DFT results

rev-vdW-DF2 predicts that Nb3Cl7 (Cmce) has a nearest-neighbor Cl-Cl distance of 3.300 Å, a shortest chlorine-niobium distance of 2.436 Å and a nearest-neighbor Nb-Nb distance of 2.895 Å.
rev-vdW-DF2 gives CdCl2-type cobalt chloride (R-3m) (remark: open d shells are described poorly without a U) a nearest-neighbor Cl-Cl distance of 3.354 Å and a shortest chlorine-cobalt distance of 2.424 Å.